According to HSE06, Fr8Hg2AsP3 (Pm) has a mean nearest-neighbor distance d_NN(P) of 2.400 angstrom and a mean nearest-neighbor distance d_NN(As) of 2.501 angstrom.